Computed values

crystal; symmetry; method; remark; enthalpy of mixing ΔH_mix from the I4/mcm end members KN3 and RbN3 [meV per atom]
RbKN6; I422; rSCAN; doubtful: it includes the strain energy of another functional's geometry; 5.098